{"compound": "monoclinic barium aluminum sulfide BaAl4S7", "space_group": "C2/c", "method": "HSE06", "calculated direct band gap [eV]": 3.895}
{"compound": "orthorhombic SiBi3O7", "space_group": "C2221", "method": "PBEsol", "remark": "doubtful: the average over energy may be far from the value at the Fermi level itself, and can even change the other way", "density of states within about 0.4 eV of the Fermi energy [states/eV per atom]": 0.282}
{"compound": "orthorhombic Cd2SeTe", "space_group": "Pmmn", "method": "rev-vdW-DF2", "formation energy per atom [eV/atom]": -0.36}
{"compound": "Mg4ZnSeTe4", "space_group": "Cm", "method": "r2SCAN", "Hill shear modulus [GPa]": 15.96, "E_Hill [GPa]": 42.45, "Poisson's ratio from the Hill-averaged bulk and shear moduli": 0.330, "longitudinal wave velocity of the polycrystalline aggregate [km/s]": 3.959, "polycrystalline transverse sound velocity [km/s]": 1.995}
{"compound": "tetragonal Rh6CuNiGa8 intermetallic", "space_group": "I4/mmm", "method": "r2SCAN", "remark": "doubtful: it includes the strain energy of another functional's geometry", "formation energy per atom [eV/atom]": -0.58}
{"compound": "tetragonal BaLaPt intermetallic", "space_group": "P4/nmm", "method": "PBEsol", "formation energy per atom [eV/atom]": -0.69}
{"compound": "HfZrSnSe6", "space_group": "P312", "method": "r2SCAN+rVV10", "mean atomic volume [Å³/atom]": 26.1}
{"compound": "rhombohedral Pb6SnSSe6", "space_group": "R3m", "method": "r2SCAN-L", "remark": "doubtful: it includes the strain energy of another functional's geometry", "formation energy per atom [eV/atom]": -0.63}